## gas-phase reaction Ta(nPr)Cl4 → TaHCl4 + propene
transition-state theory on ωB97M(2)//PBE0-D3(BJ) results
remark: not checked against measurements; the saddle lies below the separated products
base-10 logarithm of the high-pressure limiting rate constant (in s⁻¹) at 200 °C: 3.0
base-10 logarithm of the high-pressure limiting rate constant (in s⁻¹) at 300 °C: 4.9
base-10 logarithm of the high-pressure limiting rate constant (in s⁻¹) at 400 °C: 6.2

## SrTiO3 crystallized in a perovskite lattice, (110) film clamped to the lattice of LaNiO3, space group Imma, pseudocubic axes a ≤ b, single domain at 0 K and fixed strain
DFT-LDA results
remark: the same calculation in r2SCAN+rVV10 missed its lab check; functionals disagree on whether it's polar; omits the quantum motion that keeps real SrTiO3 non-polar
out-of-plane differential permittivity averaged over fields from −1 to +1 MV/cm: 204
induced out-of-plane polarisation at a field of 1 MV/cm: 18.00 μC cm⁻²
volumetric energy storage density (ESD) at 1 MV/cm applied across the film thickness: 6.48 J/cm³

## EtCpH on Ir(111), EtCpH: 1-ethylcyclopentadiene
r2SCAN+rVV10//rev-vdW-DF2 results
remark: the same calculation in rev-vdW-DF2 missed its lab check on binding energies
harmonic Gibbs free energy of adsorption at 10 Pa and 200 °C: -1.51 eV
harmonic Gibbs free energy of adsorption at 10 Pa and 300 °C: -1.20 eV
harmonic Gibbs free energy of adsorption at 10 Pa and 400 °C: -0.89 eV

## α-Al2O3 (space group R-3c), Ir on Al's site, net spin 1 μB at charge -3 and 0 μB at charge -4
r2SCAN meta-GGA results
remark: one charge is never the lowest (negative U); an unsure charge correction
ΔQ in the one-dimensional configuration coordinate diagram (-3/-4): 8.47 amu^½ Å
max. atomic displacement, -3/-4: 0.97 Å

## ionizing collision of an electron with a free MoFCl molecule producing MoCl + F⁺ + 2e
CCSD(T)//ωB97X-D3(BJ) results
remark: not checked against measurements
reaction threshold energy from thermochemistry at 0 K: 22.42 eV

## hydroxylated (010) surface of β-Ga2O3 with OH densities of 5.8 nm⁻² (terminal) and 5.8 nm⁻² (bridging), C atom (in C9H24HfN3; bonded to 3 H and N; one of 3 alike) of the adsorbed product of the step O-H* + Hf(NEtMe)4 → O-Hf(NEtMe)3* + HNEtMe, coverage 0.73 per nm²
HSE06 ΔSCF on r2SCAN+rVV10 geometries results
remark: not checked against measurements; the product may have lower forms
ΔBE(C 1s) relative to C bonded to 3 H and 1 N in Hf(NEtMe)4(g): -0.97 eV

## GaEt3 adsorbed on bare Ge(100), with buckled dimers (p(2×2)), coverage 0.78 per nm², reacted: split into GaC4H10 (on Ge) and C2H5 (on Ge), 1 Ga-C bond opened
ωB97M-V//r2SCAN+rVV10 results
remark: the same calculation in r2SCAN+rVV10 missed its lab check; other products may be lower
E_ads for reactive adsorption from the gas phase (negative if exothermic): -2.46 eV

## [Ga(CH3N5)(OH)(H2O)4]²⁺ dissolved in water, octahedral, singlet, ligand bound by 1 ring N, protonated at ring N; ligand, in any protonation state: 5-aminotetrazolate
ωB97M-V/SMD//B3LYP-D4 with no outer waters results
IAO net charge q(Ga): 1.33 e
intrinsic atomic orbital charge on the 5-aminotetrazolate ligand: 0.31 e
mean q_IAO per H₂O ligand: 0.22 e
IAO charge on the hydroxide ligand: -0.52 e
most positive H atomic charge (IAO): 0.449 e

## gaseous TaCl(OH), name: chloro(hydroxo)tantalum
ωB97M-V//ωB97X-D3(BJ) results
remark: a ground state's spin is unsure
Ta(5d) character of the hole left by vertical ionisation: 97 %
root-mean-square radius of the orbital emptied on vertical ionisation: 1.3 Å

## SiO2(101) surface (α-cristobalite) bearing 4.9 OH/nm² as single silanols, reaction O-AlEt2* → O-Al(CH2CH2)* + C2H6 (hydrogen transfer between ligands; following O-H* + AlEt3 → O-AlEt2* + C2H6; the grafted Al is bonded to one O and one OH of the surface), 1.63 nm² cell
transition-state theory on r2SCAN+rVV10 results
remark: not checked against measurements; a lower path may exist
log k (base 10, s⁻¹), 100 °C: -25.3
log k (base 10, s⁻¹), 200 °C: -17.2
log k (base 10, s⁻¹), 300 °C: -11.9
log k (base 10, s⁻¹), 400 °C: -8.2

## one Cu atom on free-standing monolayer 1H-MoS2 with two S vacancies, one in each face and as close as they can be, at 4% biaxial tension
RPBE on r2SCAN+rVV10 geometries results
remark: not checked against measurements; leaving the opening costs more
energy barrier for passing through the monolayer from the landing site: 1.36 eV

## BHCl2 on the (321) surface of molybdenum
detailed balance with unit sticking on optB88-vdW//rev-vdW-DF2 results
remark: the same calculation in rev-vdW-DF2 missed its lab check on binding energies; some starts fell apart, so it may be short-lived
log10 of the rate constant for desorption in s⁻¹ at 200 °C: -8.0
log10 of the rate constant for desorption in s⁻¹ at 300 °C: -3.6
log10 of the rate constant for desorption in s⁻¹ at 400 °C: -0.6

## B in place of one Si atom 0.4 Å below the Sc-terminated ScSi(010) surface, axes c < a < b
BEEF-vdW on rescaled rev-vdW-DF2 geometries results
remark: the same calculation in rev-vdW-DF2 missed its lab check on pure metals; run without spin, though it may be magnetic
ΔE_sub (B from BH3(g) − 3/2 H2(g), Si to Si(s)): 0.00 eV

## clean Rh(111), intact adsorbed TiF4, coverage 1.01 per nm²
r2SCAN on r2SCAN+rVV10 geometries results
work function of the adsorbate-covered surface: 5.79 eV

## water-solvated SiF3-NHSiH3, before any attack on the bond shown by the dash
B3LYP-D4/C-PCM results
Si(central)–N(leaving) bond length: 1.665 Å

## organosilicate glass (SiCOH) with 25% of its bridges as Si-CH2-Si (Si32C16O48H32 model), reaction Si-O + H2O → Si-OH + H-O of one molecule with one Si-O bond, at one 1.63 Å bond picked as typical, with the attacked Si bonded to 2 O and 2 C, and the leaving O to 2 Si at an angle of 145° to the bond
PBE0-D3(BJ) on r2SCAN+rVV10 geometries results
remark: the glass is a bond-switching model
calculated band gap E_g at Γ of the pristine host (no molecule present): 7.17 eV
calculated supercell band gap at Γ with the unreacted molecule nearby: 7.24 eV
calculated Γ-point band gap of the cell at the transition state: 6.98 eV
calculated E_g (supercell, Γ, product state): 7.29 eV

## 4H-SiC (space group P63mc), C on Si's site next to interstitial H, 4H polytype, charge 0, spin 1/2, on the hexagonal site of Si, about Cs symmetry, nucleus: Si with 4 C at 1.88 to 2.00 Å, 3.19 Å from the atom with the most spin
DD-PBE0 on HSE06 geometries results
atomic spin population (Voronoi partitioning): 0.038 electrons

## O impurity in a Σ7 [-111](321) symmetric tilt boundary of BCC W, interstitial, 2.66 solute atoms per nm²
r2SCAN + Landauer transport results
remark: this method missed its lab check on pure metals' clean boundaries; may not be converged
solute-induced increase in specific grain boundary resistance: 0.45 fΩ m²
AR: 1.63 fΩ m²
mean electron reflectivity: 57.4 %
area-normalised Landauer conductance, G/A: 0.3531 ×10¹⁵ S/m²

## gas-phase dissociation InMe(NCO) → InMe + NCO
ωB97M-V//ωB97X-D3(BJ) results
remark: not checked against measurements
bond dissociation energy D_0: 2.57 eV

## the gas-phase dissociative ionization e⁻ + triaz → (CH3)2CHNNNC(CH3)2⁺ + H + 2 e⁻, parent molecule: the neutral radical of the 1,3-diisopropyltriazenido ligand
r2SCAN-D4//ωB97X-D3(BJ) results
remark: not checked against measurements
reaction threshold energy from thermochemistry at 0 K: 9.19 eV

## gas-phase dissociation In(EtCp)Me⁻ (rearranged) → InMe + EtCp⁻
ωB97M-V//ωB97X-D3(BJ) results
remark: not checked against measurements
dissociation energy at 0 K: 1.23 eV

## single Pd atom on freestanding 1T-HfS2 monolayer with one S vacancy in the top S layer, where it lands from above
r2SCAN+rVV10 results
atoms-in-molecules (AIM) charge on Pd: -0.79 e
Hirshfeld spin population of Pd, N↑ − N↓: 0.00 Bohr magnetons
total magnetisation: 0 Bohr magnetons
shortest Pd-Hf distance: 2.65 Å

## rhombohedral AlF3, aluminum-site zirconium
DD-RSH-CAM results
remark: this method missed its lab check
highest stable defect charge state: 1 e
lowest stable charge state: -3 e

## clean RuAl(110) slab, C atom (in C5H5; bonded to H and 2 C, and to Ru of the surface; one of 5 alike) of reacted MgCp2 (split into C5H5Mg (on Al and Ru) and C5H5 (on Ru)), coverage 1.00 per nm²
r2SCAN ΔSCF on r2SCAN+rVV10 geometries results
remark: not checked against measurements; other products may be lower
core-level C 1s binding-energy shift (relative to C bonded to H, 2 C and Mg in gaseous MgCp2, after adding the adsorbate-free surface's work function): -0.89 eV
initial-state part of the C 1s shift (relative to C bonded to H, 2 C and Mg in gaseous MgCp2, after adding the adsorbate-free surface's work function): 1.65 eV
final-state (screening) part of the C 1s shift (relative to C bonded to H, 2 C and Mg in gaseous MgCp2, after adding the adsorbate-free surface's work function): -2.54 eV

## Mo3Si (space group Pm-3n)
PBEsol + non-self-consistent spin-orbit coupling on rescaled r2SCAN geometries results
remark: not checked against measurements
area-normalized bulk ballistic conductance G_bal/A along [001] at room temperature: 0.805 ×10¹⁵ S/m²

## Al-doped polar orthorhombic (Pca2_1) Hf0.5Zr0.5O2 with Al on 6.25% of cation sites, compensating vacancies on 1.56% and uncompensated vacancies on 1.56% of the O sites, stress-free, one quasi-random Hf15Zr15Al2O62 cell, uniform polarization reversal with oxygen crossing the cation planes, through Pbcm
r2SCAN+rVV10 results
remark: not checked against measurements
ΔE_sw (switching barrier): 143.9 meV per formula unit
energy difference between the reversed and initial states at fixed dopant positions: 33.0 meV per formula unit
P_s = ΔP/2 along the c axis: 71.5 μC cm⁻²

## Nb (space group Im-3m), in shear on (112) along [-1-11], other stresses relaxed
r2SCAN meta-GGA results
remark: the structure may change to another form before the highest stress
ρv² of the slowest elastic wave under 21% shear strain: -0.1 GPa

## clean Pt(111), reaction BuSH → C4H9S* + H* (by C-H scission; BuSH = butanethiol), 1.07 nm² cell
r2SCAN+rVV10 results
remark: its electronic state is in doubt
C–H separation at the saddle point for the bond that breaks: 1.51 Å
lower bound on the saddle-point imaginary frequency: 964 cm⁻¹

## amorphous In-Ga-Zn oxide (In:Ga:Zn = 2:1:1), O atom (bonded to 1 In, 1 Ga and 1 Zn at 1.81 to 2.04 Å), defect-free, quenched sample 5
r2SCAN meta-GGA results
remark: such values missed their lab check; a learned potential made the glass
¹⁷O QCC (C_Q): 4.02 MHz
asymmetry parameter of the nuclear quadrupole interaction: 0.66

## disordered RuO2/Ru(0001) with 3.8 OH nm⁻², a stand-in for ruthenium's native oxide, butylphosphonic acid adsorbed, 1.57 nm² cell, gas at 10 Pa
transition-state theory on optB88-vdW//r2SCAN+rVV10 results
remark: not checked against measurements; a lower, reacted state exists; its electronic state is in doubt; one patch of a glass that a learned potential made
log10 θ_eq of the intact molecule at 250 °C, neglecting reactions: 0.0

## an O vacancy near the interface of amorphous Al2O3 on amorphous InGaZn4O7, 6.7 Å into the amorphous InGaZn4O7 from interface 2, total charge 0, reaction: the O vacancy + H2 → 2 H on its cations
RPBE results
remark: one path at one site in one model; not checked against measurements
initial-state energy, E_IS, with the lone neutral site and H2 in the gas phase as the energy zero: 1.20 eV
transition-state energy relative to the isolated neutral site and gas-phase H2: 1.95 eV

## TiC (space group Fm-3m), randomly placed C vacancies, 2.9 per 100 lattice sites, or 6% of the C sites, atoms at rest, averaged over directions
PBEsol + Kubo-Greenwood results
remark: not checked against measurements
residual electrical resistivity: 172 μΩ cm
concentration-normalised residual resistivity of the defects: 60 μΩ cm per % of sites